Computed values

SnGe13Si2 in P3m1 / AM05 (remark: doubtful: it includes the strain energy of another functional's geometry) / heat of formation 0.0 eV per atom